α-cristobalite SiO2(101) with 4.9 single silanols per nm², band of the bend of OH bonded to Si (mixed with the Si-O stretch of OH bonded to Si; motion of the slab's own bonds; the 2nd highest in wavenumber of 3 such; one mode per cell) at the reacting site before the step Ge-O-H* + Hf(NMe2)4 → Ge-O-Hf(NMe2)3* + HNMe2 (earlier: GeCl4 binds at O-H and loses Cl as HCl, then H2O replaces the grafted group's Cl with OH, releasing HCl (three times)), 1.6 nm² cell; rev-vdW-DF2 (remark: not checked against measurements); out-of-plane IR intensity per cell 0.4 km/mol